Computed values

With rev-vdW-DF2, we obtain for Pb$_{3}$SnO$_{4}$ [Pm, No. 6] ((001)-plane biaxial strain: +2%, cell clamped out of plane) (remark: doubtful: the k-points may have missed a band edge, or a crossing of bands) an electron effective mass of 0.46 m_0.
With PBEsol, we obtain for TiSi3O8 [Cmmm] (remark: doubtful) an electron effective mass of 1.84 m_0.
With PBE+D4, we obtain for NaCuH2O2 [C2] an electron effective mass of 1.06 m_0.
Calculations on yttrium orthoaluminate (YAlO$_{3}$) [Imma, No. 74] ((001)-plane biaxial strain: +2%, cell clamped out of plane) with LDA yield an electron effective mass of 0.79 m_0.
With PBE+D3, we obtain for CdInAlO4 [R3m] (+1% uniaxial strain along [0001]) (remark: doubtful: the differences between the cells may be largely numerical noise or rounding) an electron effective mass of 0.20 m_0.
With PBEsol, we obtain for 6H-silicon carbide ((0001)-plane biaxial strain: +2%, cell clamped out of plane) an electron effective mass of 0.45 m_0. Measurements on unstrained SiC (6H, P63mc) find an electron mass of 0.69 m_e.
With r²SCAN+D3(BJ), we obtain for Cu$_{2}$ZnSnS$_{3}$Se [C2, No. 5] an electron effective mass of 0.09 m_0.
Calculations on CHfSiO$_{6}$ [P1, No. 1] ((100) in-plane biaxial strain of +3%) with SCAN (remark: doubtful) yield an electron effective mass of 2.23 m_0.
With GFN1-xTB (tight binding), we obtain for ordered Sn$_{0.2}$Si$_{0.8}$C [P3m1, No. 156] an electron effective mass of 0.75 m_0.
With PBEsol, we obtain for TiGeO$_{4}$ [R$\bar{3}$m, No. 166] (cell parameters taken from SnGeO$_{4}$) an electron effective mass of 1.70 m_0.
With LAK, we obtain for BaCaZr2O6 [P4/mmm] an electron effective mass of 0.55 m_0.
Calculations on MgZn$_{2}$O$_{3}$ [P3m1, No. 156] with LDA yield an electron effective mass of 0.24 m_0.